First-principles data

Compound, Functional, Be-projected mean phonon frequency [cm^-1], H-projected mean phonon frequency [cm^-1], Si-projected mean phonon frequency [cm^-1], O-projected mean phonon frequency [cm^-1]
bertrandite (Be4Si2O7(OH)2), r2SCAN, 678, 1702, 605, 540